First-principles data

PBE run on Al4As3Sb [Pmm2], -2.4% biaxial strain in the (100) plane finished: distance from Sb to its farthest first-shell neighbor = 2.622 Å, ε_zz (z normal to the (100) plane) = 1.558 %
PBE run on rock-salt CsCl [Fm-3m] (remark: doubtful) finished: hole effective mass m_h* harmonically averaged over directions = 1.874 m_0
PBE0@PBE run on trigonal ordered In₀.₁₂₅Ga₀.₈₇₅Se₀.₈₇₅S₀.₁₂₅ [P3m1, No. 156], +1% uniaxial deformation along [11-20] finished: theoretical E_g (direct) = 2.015 eV
PET-OMat-S (machine-learned potential) run on hexagonal PdCoNi₂ [P-6m2, No. 187] (remark: without LO-TO splitting) finished: maximum zone-center phonon frequency (no LO-TO splitting) = 295 1/cm
PBE run on Lu2Fe8Si [Amm2] finished: magnetic moment per atom = 1.38 μB per atom
PBE run on tetragonal Ti₃MoRuCo [P4mm, No. 99], under biaxial strain of +1% in the (001) plane finished: magnetic moment per atom = 0.05 μB per atom
MACE-MPA-0 (machine-learned potential) run on bcc Mg finished: ΔE vs. HCP = 24.75 meV/atom
PBEsol run on rhombohedral CoPt₂Cu [R-3m, No. 166] (remark: doubtful) finished: formation enthalpy = -0.08 eV atom⁻¹